DFT results

Compound & Space group & Theory & Remark & Formation energy [eV per atom] \\
\hline
orthorhombic ordered Hf₀.₂₅Ti₀.₇₅Si₂ & #44 & DFT-PBEsol & doubtful: it includes the strain energy of another functional's geometry & -0.65 \\
AuCuSn2 & R-3 & SCAN & doubtful: it includes the strain energy of another functional's geometry & -0.11 \\
tetragonal ordered Cd₀.₈Hg₀.₂S & #119 & DFT-PBE & - & -0.53 \\
hexagonal Co₉Mn₃Si & #194 & DFT-PBE & - & 0.10 \\
Ru7Co & Im-3m & DFT-PBE & doubtful: it includes the strain energy of another functional's geometry & 0.63 \\
CoPd3B2 & Fmm2 & optB86b-vdW & doubtful: it includes the strain energy of another functional's geometry & -0.03 \\
orthorhombic GaSeTeTl & #69 & DFT-PBEsol & - & -0.42 \\
orthorhombic ordered Mn₃Ga₀.₅Al₀.₅ & #65 & PET-OMat-S (machine-learned potential) & - & -0.12 \\
trigonal Ga₂In₄PSb₅ & #156 & PET-OMAD-S (machine-learned potential) & - & -0.08 \\
cubic AsCoZr & #216 & WC & - & -0.94 \\
orthorhombic B₂K₃O₆V & #58 & PBE+U & - & -2.46 \\
hexagonal Co₆Si₆Zr & #191 & TPSS & doubtful: it includes the strain energy of another functional's geometry & -0.64 \\
orthorhombic C₂Ge₂Si₃Zr & #35 & rev-vdW-DF2 & doubtful: it includes the strain energy of another functional's geometry & 0.15 \\
tetragonal Ge₂Hf₂OTe & #99 & DFT-PBE & - & -0.85 \\
ZrSi3O8 & C2/m & SevenNet-l3i5 (machine-learned potential) & - & -2.63 \\
In2Ga2Se3Te & P3m1 & DFT (LDA) & doubtful: it includes the strain energy of another functional's geometry & -0.42 \\